First-principles data

| Crystal | System | Functional | Remark | Result |
|---|---|---|---|---|
| OH-functionalized amorphous SiO$_{2}$ (4.1 groups/nm²) | reaction O-H* + GaMe3 → O-GaMe2* + CH4 (first ligand exchange), 1.45 nm² cell | r2SCAN+rVV10 | one patch of a glass that a learned potential made | highest occupied level of the slab (before the step, relative to vacuum) -8.14 eV; lowest unoccupied level of the slab (before the step, relative to vacuum) -1.94 eV; highest occupied level of the slab (after the step, with any gaseous product gone, relative to vacuum) -7.02 eV; lowest unoccupied level of the slab (after the step, with any gaseous product gone, relative to vacuum) -1.74 eV |
| pyridine adsorbed on bare α-Al2O3(0001) | coverage 0.73 per nm², intact | RPA@PBEsol//r2SCAN+rVV10 | - | adsorption energy (negative if bound) -1.89 eV |